Calculated properties

Crystal; Method; Remark; Binding energy of the complex (isolated defects minus complex) for neutral defects [eV]
paired Co_Mo and O_S substitutionals at adjacent sites in free-standing monolayer 2H-MoS2; DFT-HSE06; not checked against measurements; 0.24
Co on W's site beside an adatom of H in free-standing monolayer 2H-WSe2; DFT-HSE06; not checked against measurements; 2.13
complex of Mn_Mo and a nearby H adatom in unsupported monolayer 2H-MoSe2; rev-vdW-DF2; "the same atoms are lower as another defect; not checked against measurements"; 0.89
Cl_S in the top S plane paired with the nearest-site Cl_S in the bottom plane of free-standing ML 2H-WS2; DFT-HSE06; not checked against measurements; 0.19